Computed values

According to harmonic transition-state theory on RPBE//rev-vdW-DF2, the reaction Ti(CH3NCH2)* → Ti* + CH3NCH2* on Si-terminated C49-TiSi2(021) (axes a < c < b) (remark: the surface itself rearranges) has a log10 of the forward rate coefficient in s⁻¹ at 200 °C of -4.7, a log10 of the forward rate coefficient in s⁻¹ at 300 °C of -1.7, a log10 of the forward rate coefficient in s⁻¹ at 400 °C of 0.3 and a log10 of the reverse rate coefficient in s⁻¹ per surface site at 300 °C, for unit coverages of the reacting species of 6.2. At the HISS + transition-state theory with a kT/h prefactor level, a dangling bond on a Ge atom back-bonded to two Ge and one Si, near the interface between SiO2 and unstrained Si0.25Ge0.75(001) (0.5 Å into the Si0.25Ge0.75 from interface 2, total charge +1, reaction: Ge-H + H in a bond of the channel → bare Ge + H2) (remark: one path at one site in one model; the same calculation in HSE06 missed its lab check) shows an order of magnitude, log10(k/s⁻¹), of the forward rate with zero-point vibrational energy correction at 125 °C of -7.0, an order of magnitude, log10(k/s⁻¹), of the forward rate with zero-point vibrational energy correction at 400 °C of 1.4, a log10 of the ZPE-corrected reverse rate constant in s⁻¹ at 125 °C of 3.0 and a log10 of the ZPE-corrected reverse rate constant in s⁻¹ at 400 °C of 7.3.